When SnPBr in P3m1 is calculated with r2SCAN+D3(BJ), the formation energy from the elements is -0.28 eV atom⁻¹.
We ran r2SCAN on HfReS₂Se₂ in P3m1 (remark: doubtful: it includes the strain energy of another functional's geometry) and found that its formation energy from the elements is -0.81 eV atom⁻¹.